| compound | space group | theory | remark | calculated bandgap energy [eV] | measured |
|---|---|---|---|---|---|
| CaTa2O6 | Pbcn | DFT-HSE06 | - | 6.06 | CaTa2O6 (phase not stated): band gap 4.0 eV |
| orthorhombic SmDyAl2O6 | Pmn21, no. 31 | DFT-HSE06 | 4f levels left out | 6.89 | - |
| orthorhombic strontium stannate | Pnma, no. 62 | G0W0 with spin-orbit coupling | - | 4.09 | band gap 3.93 eV |
| tetragonal SrCaCuO2I2 | P4nc, no. 104 | optB88-vdW | - | 0.00 | - |